Calculated properties

Ba2PdGa2 [C2/m] | DFT-r2SCAN | real permittivity ε′ at 633 nm -5.1 | Im(ε) at 633 nm 12
PtBi3Te [P21/m] | r2SCAN+rVV10 | real permittivity ε′ at 633 nm -3.4 | Im(ε) at 633 nm 30
HfTa4Mn5 [P4/mmm] | DFT-r2SCAN | real permittivity ε′ at 633 nm 20 | Im(ε) at 633 nm 34
Y2RuSn [P4/mmm, tetragonal] | DFT-r2SCAN | real permittivity ε′ at 633 nm 1.4 | Im(ε) at 633 nm 23
CaLa2Sc [P4/mmm, tetragonal] | DFT-r2SCAN | real permittivity ε′ at 633 nm -8.5 | Im(ε) at 633 nm 19
TiNi3Al2 [P-3m1] | DFT-r2SCAN | real permittivity ε′ at 633 nm 5.3 | Im(ε) at 633 nm 15
Nb2SeS3 [P3m1, trigonal] | r2SCAN+rVV10 | real permittivity ε′ at 633 nm 10 | Im(ε) at 633 nm 6.1
BaAg [Pnma, orthorhombic] | DFT-r2SCAN | real permittivity ε′ at 633 nm -6.1 | Im(ε) at 633 nm 10
ScRu5Al4 [P4/mmm] | DFT-r2SCAN | real permittivity ε′ at 633 nm -3.1 | Im(ε) at 633 nm 5.0
IrPt [R-3m, rhombohedral] | DFT-r2SCAN | real permittivity ε′ at 633 nm -26 | Im(ε) at 633 nm 27
ThPtAl [P-62m, hexagonal] | DFT-r2SCAN | real permittivity ε′ at 633 nm -0.20 | Im(ε) at 633 nm 24
Rh5Ga2P [Pbam, orthorhombic] | DFT-r2SCAN | real permittivity ε′ at 633 nm 2.1 | Im(ε) at 633 nm 26
Ti6CN [P-31c, trigonal] | DFT-r2SCAN | real permittivity ε′ at 633 nm -0.98 | Im(ε) at 633 nm 22
Tl2AgHg2Br8 [C2/m, monoclinic] | r2SCAN+rVV10 | real permittivity ε′ at 633 nm 5.3 | Im(ε) at 633 nm 1.1
MgPd3Ga [Cmcm, orthorhombic] | DFT-r2SCAN | real permittivity ε′ at 633 nm -8.1 | Im(ε) at 633 nm 8.5
Sc2IrAl [P4/mmm, tetragonal] | DFT-r2SCAN | real permittivity ε′ at 633 nm 1.9 | Im(ε) at 633 nm 25
Hf6Sn2P [P-62m, hexagonal] | DFT-r2SCAN | real permittivity ε′ at 633 nm 4.0 | Im(ε) at 633 nm 23
BaPtAg [P-6m2, hexagonal] | DFT-r2SCAN | real permittivity ε′ at 633 nm 3.9 | Im(ε) at 633 nm 10
ScHf3N4 [Pm-3m] | DFT-r2SCAN | real permittivity ε′ at 633 nm -12 | Im(ε) at 633 nm 1.2
TiIrSn [Pnma, orthorhombic] | DFT-r2SCAN | real permittivity ε′ at 633 nm 10 | Im(ε) at 633 nm 26
ω-tungsten diboride | DFT-r2SCAN | real permittivity ε′ at 633 nm -5.4 | Im(ε) at 633 nm 14
V3MoRu2 [P4/mmm, tetragonal] | DFT-r2SCAN | real permittivity ε′ at 633 nm 5.7 | Im(ε) at 633 nm 35
Y3Rh2Si4 [C2/m, monoclinic] | DFT-r2SCAN | real permittivity ε′ at 633 nm 2.5 | Im(ε) at 633 nm 16
La4Pt5Au2 [P2/m, monoclinic] | DFT-r2SCAN | real permittivity ε′ at 633 nm 1.6 | Im(ε) at 633 nm 10